Crystal, Symmetry, System, Method, Remark, Result, lab value
ThCr2Si2-type CeNi2As2, -, -, MACE-MPA-0 (machine-learned potential), -, volume 17 Å³/atom, -
rutile (titanium(IV) oxide), -, -, GW (G0W0@PBE), -, calculated band gap 3.1 eV, "band gap 3.0 eV (rutile, direct)"
NaNi2, "Fd-3m, No. 227", -, PET-OMat-S (machine-learned potential), -, bulk modulus 84 GPa, -
WC-type VN, P-6m2, +1% uniaxial strain along [1-100], DFT-LDA, doubtful, density of states within about 0.2 eV of the Fermi level 0.166 states/eV per atom, -
half-Heusler TiNiSn, F-43m, +2.25% biaxial strain in the (001) plane, GW (G0W0@PBE), -, calculated smallest direct gap 1.470 eV, -
GeSiO4, Cmmm, +0.5% uniaxial strain along [100], vdW-DF-C09, -, "energy relative to the unstrained cell 0.333 meV/atom; uniaxial stress, positive in tension 2.255 GPa", -
Hg2CuTi-type Mn2CoGe, -, uniaxial strain ε = -0.5% along [001], DFT (PBEsol), doubtful, volume 11 Å³/atom, -
LaCdGa, "P-6m2, No. 187", -, DFT (PBEsol), -, energy of formation -0.5 eV/atom, -
NaH2P3O9, P-1, -, SevenNet-l3i5 (machine-learned potential), -, bulk modulus 28 GPa, -
Zn2SSe, "P3m1, No. 156", uniaxial strain ε = -1.5% along [11-20], DFT (PBE), -, lattice constant a 3.950 Å; lattice constant c 6.501 Å; density 4.619 g/cm³; mean distance to the nearest neighbour 2.386 Å; shortest distance from Zn to its first shell of neighbours 2.358 Å; longest distance from Zn to its first shell of neighbours 2.487 Å, -
cubic BaTiO3, Pm-3m, -3% uniaxial strain along [111], DFT (PBEsol), -, lattice constant a 3.951 Å; density 6.282 g/cm³; mean distance to the nearest neighbour 2.133 Å; shortest distance from O to its first shell of neighbours 1.976 Å; longest distance from O to its first shell of neighbours 1.976 Å; mean transverse strain 0.678 %, "unstrained BaTiO3 (cubic perovskite, Pm-3m): a = 4.01 Å (just above 120 C); unstrained BaTiO3 (cubic, Pm-3m): density 6.02 g/cm³"
SnGe3O8, "Immm, No. 71", uniaxial strain ε = +0.8% along [010], PBE+D3(BJ), -, hole mass (harmonic mean over directions) 1.359 m_e, -